Calculated properties

Formula	Symmetry	Case	Functional	V/N [Å3/atom]
Cu4RhTi	F-43m	-	r²SCAN	12
Pb2Cs2AsP	R3m	2 + 2 superlattice	PET-OMAD-S (machine-learned potential)	35